First-principles data

Compound & System & Functional & Remark & Result \\
\hline
IrCp(cod)/(CH$_{3}$)$_{3}$CNH$_{2}$ thermal ALD process for Ir on Ir(111) & doses: 10 Pa for 2 s then 100 Pa for 10 s, with 5 s purges, cod: 1,5-cyclooctadiene & a mean-field microkinetic model on RPBE//rev-vdW-DF2 (worse than guessing on published processes) & this model missed its lab check; the model has no sink for the precursor's carbon, so any that stays limits growth; no growth of Ir, with solid C favoured; that may be false, as this functional puts deposition too far uphill & net per-cycle Ir growth at 300 °C 0.00 atoms/nm²; net per-cycle Ir growth at 400 °C 0.00 atoms/nm² \\
thermal ALD of IrSi on Si-terminated IrSi(011) (axes b < a < c) from Ir(CH2CHCH2)(CO)3, then SiCl4, then H2 & doses: 10 Pa for 2 s then 100 Pa for 10 s then 100 Pa for 10 s, with 5 s purges & a mean-field microkinetic model on RPBE//rev-vdW-DF2 (worse than guessing on published processes) & this model missed its lab check; growth from the precursor alone may be false; the model has no sink for the precursor's carbon, so any that stays limits growth; no growth of IrSi, with solid C favoured; that may be false, as this functional puts deposition too far uphill; not yet steady & net per-cycle Ir growth at 100 °C 0.00 atoms/nm²; net per-cycle Si growth at 100 °C 0.00 atoms/nm² \\